{"compound": "Nd2SnS5", "space_group": "Pbam", "system": "at 600 K", "method": "r2SCAN meta-GGA", "frequency below which heat is carried (50%) [cm-1]": 64, "frequency below which heat is carried (90%) [cm-1]": 144}